DFT results

## Pt2NiTi3 in R3m
HSE06 results
average DOS within approximately ±0.2 eV of the Fermi level: 0.632 states/eV per atom